DFT results

F3 Sn1 in R-3 by r2SCAN with independent particles and HSE06's gap, at 589 nm -> birefringence at 589 nm, if that lies below the direct gap 0.020, refractive index at 589 nm, if that lies below the direct gap 1.65
Br1 Cs3 O1 in P6_3/mmc by r2SCAN+rVV10 with independent particles and HSE06's gap, at 589 nm -> birefringence at 589 nm, if that lies below the direct gap 0.024, refractive index at 589 nm, if that lies below the direct gap 1.86